Computed values

* Nb3W5 (space group Im-3m): r2SCAN bulk modulus K 262 GPa
* MgLaAuAl (space group F-43m, cubic): PBE bulk modulus K 62 GPa
* Zr3CN2 (space group P-3m1, trigonal): PET-OMAD-S (machine-learned potential) bulk modulus K 229 GPa
* ZrHf5C3N3 (space group Cm, monoclinic): PET-MAD-S 1.6 (machine-learned potential) bulk modulus K 215 GPa
* Mg2Zn2SnSiO8 (space group Imm2, orthorhombic): rigid-ion Morse (force field) bulk modulus K 150 GPa
* Ba2SrCa15 (space group C2/m, monoclinic): MACE-MPA-0 (machine-learned potential) bulk modulus K 16 GPa
* Mg2ZnCd3O6 (space group Cm, monoclinic): SevenNet-l3i5 (machine-learned potential) bulk modulus K 104 GPa
* MgCdCuO3 (space group Cm): MACE-MPA-0 (machine-learned potential) bulk modulus K 103 GPa
* Ge4Te3S (space group R3m, rhombohedral): MACE-MPA-0 (machine-learned potential) bulk modulus K 33 GPa
* CuAu-ordered GaAlAs2: r2SCAN+D3(BJ)-ATM bulk modulus K 76 GPa
* Fe5Co4Ni (space group Cmmm, orthorhombic): MEAM (force field) bulk modulus K 209 GPa
* FeCo2Pt (space group Pmmm): EAM (force field) bulk modulus K 179 GPa
* PtNiSn2 (space group Pnnm, orthorhombic): SevenNet-l3i5 (machine-learned potential) bulk modulus K 118 GPa
* Hf2NiPtGe2 (space group P-4m2, tetragonal): PET-OMat-S (machine-learned potential) bulk modulus K 143 GPa
* Hf3Nb2C2N3 (space group Imm2, orthorhombic): PET-OMat-S (machine-learned potential) bulk modulus K 259 GPa
* zinc-blende indium(III) antimonide: LDA bulk modulus K 48 GPa [measured: bulk modulus = 47.4 GPa (zincblende)]